First-principles data

hybrid DFT (HSE06) predicts that AgZnInSe3(010) surface (space group Cm, No. 8) (4.1 Å film) has a mean distance to the nearest neighbour of 2.452 Å, a distance between the film's outermost nuclei of 2.735 Å and a shortest distance between two atoms of 2.385 Å.
DFT (r2SCAN) predicts that the (110) surface of Ti2V2Mn (space group I4/mmm) (6.4 Å film) (remark: doubtful) has a mean distance to the nearest neighbour of 2.538 Å, a distance between the film's outermost nuclei of 4.494 Å and a shortest distance between two atoms of 2.442 Å.